Calculated properties

Task: estimate the optB88-vdW//r²SCAN+rVV10 result for tris(cyclopentadienyl)lanthanum adsorbed on a full inhibitor layer of (dimethylamino)trimethylsilane (bound by SiMe3(NMe2) + H* → SiC3H9* + C2H7N; 2.8 per nm²) on amorphous SiO$_{2}$ surface with an OH density of 4.1 nm⁻² (1.45 nm² cell) (remark: not checked against measurements; one patch of a glass that a learned potential made; the slab has a lower form).
Answer: energy change on adsorption of the intact molecule (negative if bound) -1.10 eV

Q: What does HSE06-D3(BJ)//r²SCAN+rVV10 give for tetrakis(dimethylamido)hafnium adsorbed on a full inhibitor layer of butylphosphonic acid (bound by BuPO3H2 + OH* → PC4H10O3* + H2O; 1.4 per nm²), less one molecule per cell, on amorphous WO3 with 4.1 OH per nm² (a model of tungsten's native oxide) (1.46 nm² cell) (remark: not checked against measurements; one patch of a glass that a learned potential made)?
A: The energy change on adsorption of the intact molecule (negative if bound) is -1.47 eV.

Q: What does rev-vdW-DF2//r²SCAN+rVV10 give for H2 adsorbed on β-Si3N4(0001) with 6.0 OH and 6.0 NH per nm², carrying the product of O-H* + Mo(C6H6)2 → O-Mo(C6H6)(C6H6·H)* (1.50 nm² cell) (remark: not checked against measurements; the slab has a lower form)?
A: The energy change on adsorption of the intact molecule (negative if bound) is -0.08 eV.

Task: estimate the transition-state theory on r²SCAN+rVV10 result for the reaction Ru(EtCp)2 → C14H17Ru* + H* (by C-H scission; Ru(EtCp)2 = bis(ethylcyclopentadienyl)ruthenium) at a full inhibitor layer of butanethiol (bound by BuSH → C4H9S* + ½ H2; 6.1 per nm²), less one molecule per cell, on bare W(110) (1.48 nm² cell, gas at 10 Pa) (remark: not checked against measurements; an unconfirmed saddle; assumes that the H is carried off; the reference layer relaxed to a lower form; with estimated vibrations).
Answer: log10 of the site-normalized net reaction rate in s⁻¹ at 150 °C, with competing channels neglected -10.4, log10 of the site-normalized net reaction rate in s⁻¹ at 250 °C, with competing channels neglected -8.8 and log10 of the site-normalized net reaction rate in s⁻¹ at 350 °C, with competing channels neglected -7.6

Q: What does r²SCAN+rVV10 give for tris(tert-butoxy)(hydroxy)silane adsorbed on a full inhibitor layer of aniline (bound by aniline → C6H6N* + ½ H2; 2.6 per nm²) on bare Mo(110) surface (1.54 nm² cell) (remark: not checked against measurements)?
A: The energy change on adsorption of the intact molecule (negative if bound) is -1.01 eV.

Q: What does transition-state theory on rev-vdW-DF2//r²SCAN+rVV10 give for tricarbonyl(2,3-dimethylbutadiene)ruthenium adsorbed on hydroxylated rutile SnO2(110), with 4.7 terminal OH and 4.7 bridging OH per nm² (1.29 nm² cell) (remark: not checked against measurements; sensitive to the slab's thickness)?
A: The log10 of the first-order rate constant for molecular desorption in s⁻¹ at 150 °C is 12.6.

Q: What does rev-vdW-DF2//r²SCAN+rVV10 give for the reaction Mn(iPr-amd)2 → Mn(iPr-amd)* + iPr-amd* (Mn(iPr-amd)2 = bis(N,N'-diisopropylacetamidinato)manganese) at a full inhibitor layer of aniline (bound by aniline → C6H6N* + ½ H2; 4.5 per nm²), less one molecule per cell, on bare TiN(100) (1.78 nm² cell) (remark: not checked against measurements; a surface atom is drawn up, over an unknown barrier; the top may be a constrained point on the way into the layer)?
A: The transition-state energy referenced to the reactants at infinite separation is 4.20 eV and the inhibitor-induced shift in transition-state energy (inhibited minus uninhibited surface, each at its best site) is 5.39 eV.

Q: What does transition-state theory on HSE06-D3(BJ)//r²SCAN+rVV10 give for the reaction Ru(EtCp)* + H2 → RuH* + EtCpH on amorphous Al$_{2}$O$_{3}$ surface with an OH density of 7.2 nm⁻² and chemisorbed O-Ru(EtCp)* formed when Ru(EtCp)(NC4H4) reacts at O-H* and releases pyrrole (1.11 nm² cell, gas at 10 Pa) (remark: not checked against measurements; from a constrained structure, not a true saddle; one patch of a glass that a learned potential made; the precursor's own reaction is doubtful; the reference surface relaxed to a lower form; the slab has a lower form; with estimated vibrations)?
A: The log10[k(250 °C)/s⁻¹] for the adsorbed precursor state reacting is 4.4.

Q: What does transition-state theory on r²SCAN+rVV10 (no better than guessing on published processes) give for the initial uptake of bis(cyclopentadienyl)dihydridomolybdenum with no inhibitor on bare Mo(110) as against amorphous Ta$_{2}$O$_{5}$ with 4.7 × 10¹⁴ OH/cm² (precursor at 10 Pa) (remark: this method missed its lab check on sticking probabilities; first steps on ideal surfaces, not a film's selectivity; one patch of a glass that a learned potential made; the limits are for a further step that takes 1 s or no time; the slab has a lower form; this approach missed its lab check on selectivity; uptake on Mo(110) may be too high; uptake on Ta2O5 may be too low)?
A: The lower bound on log10 of the ratio of uptake rates, Mo(110) to Ta$_{2}$O$_{5}$, at 150 °C is 0.0 and the orders of magnitude by which uptake on Mo(110) is faster than on Ta$_{2}$O$_{5}$ at 150 °C, upper limit is 6.5.

Q: What does optB88-vdW//r²SCAN+rVV10 give for the reaction [C2H3O2]* + Ru(EtCp)2 → EtCp* + [C2H3O2]Ru(EtCp)* (Ru(EtCp)2 = bis(ethylcyclopentadienyl)ruthenium) at a full inhibitor layer of acetic acid (bound by AcOH + OH* → C2H3O2* + H2O; 4.1 per nm²), less one molecule per cell, on amorphous MoO$_{3}$ with 4.1 × 10¹⁴ OH/cm² (model of Mo native oxide) (1.46 nm² cell) (remark: not checked against measurements; a structure isn't fully relaxed; one patch of a glass that a learned potential made; the reference layer relaxed to a lower form)?
A: The reaction energy to the adsorbed products, relative to the separated reactants is 0.87 eV.

Q: What does transition-state theory on rev-vdW-DF2//r²SCAN+rVV10 give for the reaction Ru(tmm)(CO)3 → Ru(tmm)(CO)2* + CO* (Ru(tmm)(CO)3 = tricarbonyl(trimethylenemethane)ruthenium) at a full inhibitor layer of iodoethane (bound by EtI → C2H5* + I*; 2.7 per nm²) on bare Cu(111) surface (1.48 nm² cell, gas at 10 Pa) (remark: not checked against measurements; from a constrained structure, not a true saddle; with estimated vibrations)?
A: The log10[k(250 °C)/s⁻¹] for the adsorbed precursor state reacting is -1.0, the log10 of the reverse rate constant in s⁻¹ at 250 °C is 4.1 and the log₁₀ of the forward reaction rate per surface site (s⁻¹) at 250 °C, back reaction ignored is -12.1.

Task: estimate the transition-state theory on optB88-vdW//r²SCAN+rVV10 result for the reaction Ru(tmm)(CO)3 → Ru(tmm)(CO)2* + CO* (Ru(tmm)(CO)3 = tricarbonyl(trimethylenemethane)ruthenium) at a full inhibitor layer of imidazole (bound by imidazole → C3H3N2* + ½ H2; 4.4 per nm²) on bare Ru(0001) surface (1.57 nm² cell, gas at 10 Pa) (remark: not checked against measurements; a spectator ligand has slipped on or left its metal; the inhibitors move aside, over an unknown barrier; with estimated vibrations).
Answer: log10 of the site-normalized net reaction rate in s⁻¹ at 150 °C, with competing channels neglected -20.3, log10 of the site-normalized net reaction rate in s⁻¹ at 250 °C, with competing channels neglected -16.7 and log10 of the site-normalized net reaction rate in s⁻¹ at 350 °C, with competing channels neglected -14.2

Q: What does transition-state theory on ωB97M-V//r²SCAN+rVV10 give for bis(cyclopentadienyl)ruthenium adsorbed on Si(100)-(2×1), with one OH and one H on each dimer, and every OH on the same side of the row (1.18 nm² cell, gas at 10 Pa) (remark: not checked against measurements)?
A: The log₁₀ of the equilibrium fractional surface coverage of the undissociated molecule at 250 °C, reactions excluded is -4.8.

Task: estimate the transition-state theory on ωB97M-V//r²SCAN+rVV10 result for the reaction Si3H8 → SiH(SiH3)2* + H* on amorphous HfO2 with 6.7 OH per nm² (1.19 nm² cell, gas at 10 Pa) (remark: r2SCAN+rVV10 missed its lab check on sticking probabilities; one patch of a glass that a learned potential made; the product can fall back, so it assumes a further step that takes 1 s; with estimated vibrations).
Answer: log10 of the site-normalized net reaction rate in s⁻¹ at 150 °C, with competing channels neglected -17.9, log10 of the site-normalized net reaction rate in s⁻¹ at 250 °C, with competing channels neglected -17.4, log10 of the site-normalized net reaction rate in s⁻¹ at 350 °C, with competing channels neglected -17.0 and log10 of the site-normalized net reaction rate in s⁻¹ at 450 °C, with competing channels neglected -16.7

Q: What does optB88-vdW//r²SCAN+rVV10 give for the reaction MoCl5 → MoCl4* + Cl* at a full inhibitor layer of butanethiol (bound by BuSH → C4H9S* + H*; 4.4 per nm²) on bare NiSi(010), in the setting Pnma, whose b is the shortest axis (1.13 nm² cell) (remark: not checked against measurements; the slab has a lower form)?
A: The transition-state energy referenced to the reactants at infinite separation is 0.06 eV.

Task: estimate the RPBE//r²SCAN+rVV10 result for the reaction C2H5O* → C2H5* + O* at a full inhibitor layer of ethanol (bound by EtOH → C2H5O* + H*; 5.1 per nm²) on bare C54-TiSi2(001) (1.57 nm² cell) (remark: r2SCAN+rVV10 missed its lab check on layers' densities and losses; a lower path may exist; other bonds change too; the slab has a lower form).
Answer: energy barrier 1.91 eV

Task: estimate the transition-state theory on optB88-vdW//r²SCAN+rVV10 result for the reaction Ru(dmbd)(CO)3 → Ru(dmbd)(CO)2* + CO (Ru(dmbd)(CO)3 = tricarbonyl(2,3-dimethylbutadiene)ruthenium) on hydroxylated (0001) surface of hexagonal La$_{2}$O$_{3}$ with 10.0 OH groups per nm² (1.20 nm² cell, gas at 10 Pa) (remark: not checked against measurements; the slab has a lower form; the surface has many forms, and lower ones may exist).
Answer: activation energy from the local Arrhenius slope for gaseous product desorption at 250 °C 0.21 eV and log10 k in s⁻¹ for the product desorption step at 250 °C 11.8

Q: What does transition-state theory on optB88-vdW//r²SCAN+rVV10 give for tricarbonyl(trimethylenemethane)ruthenium adsorbed on a full inhibitor layer of (dimethylamino)trimethylsilane (bound by SiMe3(NMe2) → SiC5H14N* + ½ H2; 2.0 per nm²) on bare Rh(111) (0.99 nm² cell) (remark: not checked against measurements; its electronic state is in doubt; r2SCAN+rVV10's magnetism here may be an artefact; with estimated vibrations)?
A: The Arrhenius activation energy of molecular desorption at 250 °C is 0.81 eV, the log10 of the first-order rate constant for molecular desorption in s⁻¹ at 150 °C is 7.9, the log10 of the first-order rate constant for molecular desorption in s⁻¹ at 250 °C is 9.8 and the log10 of the first-order rate constant for molecular desorption in s⁻¹ at 350 °C is 11.0.

Task: estimate the transition-state theory on r²SCAN+rVV10 result for the reaction O-H* + MoO2Cl2 → O-MoO2Cl* + HCl on GaN(0001) with a mixed 3:1 OH:H$_{2}$O termination, one group on every top Ga atom (1.05 nm² cell, gas at 10 Pa) (remark: this method missed its lab check on sticking probabilities; a lower path may exist; other bonds change too; the polar slab has an unscreened field; the slab has a lower form).
Answer: log10 of the reverse rate constant in s⁻¹ at 250 °C 10.6 and base-10 logarithm of the reactive sticking coefficient, 250 °C -1.3

Q: What does transition-state theory on rev-vdW-DF2//r²SCAN+rVV10 give for the reaction Mo(cht)(CO)3 → MoC10H8O3* (in which its C bonds to the surface's N; Mo(cht)(CO)3 = tricarbonyl(cycloheptatriene)molybdenum) on bare cubic TaN(100), distorted (1.54 nm² cell, gas at 10 Pa) (remark: this method missed its lab check on sticking probabilities; a structure isn't fully relaxed; its electronic state is in doubt; the adsorbed molecule has a nearly broken bond; the ideal slab's distortion is peculiar to this cell; with estimated vibrations)?
A: The log10[k(250 °C)/s⁻¹] for the adsorbed precursor state reacting is -1.6.